DFT results

Q: What does r²SCAN give for the (112̄0) RuNiCu₂ surface (No. 160) (slab thickness = 3.9 Å) (remark: doubtful: the cells may be in different spin or electronic states, so their differences needn't come from the stated change)?
A: The net magnetic moment μ is 0.59 μB per atom.

Q: What does PET-OMAD-S (machine-learned potential) give for HfAu5 (C2/m)?
A: The lowest zone-center optical phonon frequency (negative if imaginary) is 56.83 cm-1.